Simulation summary

Crystal, Space group, System, Functional, Result
Cd2SSe, R3m, -, CHGNet 0.3.0+D3(BJ) (machine-learned potential), volume 26.9 Å³ per atom
tetragonal CaSnTi2O6, P4mm, -, HSE06, calculated band gap 2.14 eV
tetragonal Ba4BiAsSb2O12, I4/mmm, -, PBEsol, density of states within about 0.4 eV of the Fermi level 0.075 states/eV per atom
rhombohedral HfTa2Nb2C5, R-3m, -3% biaxial strain in the (0001) plane, WC, density of states within about 0.2 eV of the Fermi level 0.299 states/eV per atom